DFT results

Q: What does DFT-PBEsol give for monoclinic Ca₃AlGa₂Si₂NbO₁₄ (C2) (+1% uniaxial strain along [100], other dimensions held)?
A: The static k value is 26.9.